Computed values

Q: What does rigid-ion Morse (force field) give for BST50 [P4/mmm, tetragonal] (under uniaxial strain of +0.75% in the [001] direction) (remark: without LO-TO splitting)?
A: The ω_max(Γ) is 695 cm^-1.